Simulation summary

According to r²SCAN on HSE06 geometries, the P_Si-Ge_Si associate in beta-N4Si3 (q = 0, S = 1/2, approximately C1 symmetry) (remark: this charge is never the stable one) has a total germanium spin population of 0.37 electrons, a total nitrogen spin population of 0.46 electrons, a total phosphorus spin population of 0.05 electrons and a total silicon spin population of 0.11 electrons. According to DD-PBE0 on HSE06 geometries, the N_O-N_O associate in rutile GeO2 (q = +1, S = 1/2, approximately C1 symmetry) (remark: this charge is never the stable one) has a total germanium spin population of 0.04 electrons, a total nitrogen spin population of 0.81 electrons and a total oxygen spin population of 0.15 electrons. At the PBEsol on HSE06 geometries level, the Si_Y-Ge_Y associate in C-type O3Y2 (q = +1, S = 1/2, 6-fold and 6-fold coordinated Y sites with mean O–Y distances of 2.28 and 2.28 Å, approximate C1 symmetry) (remark: this charge is never the stable one) shows a total germanium spin population of 0.44 electrons, a total oxygen spin population of 0.50 electrons, a total silicon spin population of 0.00 electrons and a total yttrium spin population of 0.06 electrons. At the hybrid DFT (HSE06) level, a vanadium interstitial defect in Ge (experimental lattice constant, charge state +2, S = 3/2, approximately Td symmetry) shows a total germanium spin population of 0.38 electrons and a total vanadium spin population of 2.62 electrons. At the PBEsol on HSE06 geometries level, the V_Si-Sn_Ge associate in zinc-blende GeSi (chemically ordered alloy, net charge 0, total spin 1, point group approx. C3v) (remark: the ground state is unsure; probably depends on the cell's size) shows a total germanium spin population of 1.10 electrons, a total silicon spin population of 0.88 electrons and a total tin spin population of 0.02 electrons. According to DD-PBE0 on HSE06 geometries, the S_O-Ge_Si associate in α-quartz O2Si (q = +1, S = 1/2, approximately C1 symmetry) has a total germanium spin population of 0.00 electrons, a total oxygen spin population of 0.13 electrons, a total sulfur spin population of 0.87 electrons and a total silicon spin population of 0.00 electrons.